{"formula": "triclinic ordered GeSe0.25S0.75", "sg": "P-1, no. 2", "case": "F at the S position (F(S)), atomically ordered alloy, substitution at the 2i Wyckoff site, 3 neighbouring Ge atoms, average site–Ge distance 2.44 Å", "xc": "r2SCAN+rVV10", "closest fluorine–germanium distance, charge state +1 [Å]": 2.03, "F dopant offset from the lattice site at q = +1 [Å]": 0.54, "closest fluorine–germanium distance, charge state -1 [Å]": 1.87, "F dopant offset from the lattice site at q = -1 [Å]": 1.01}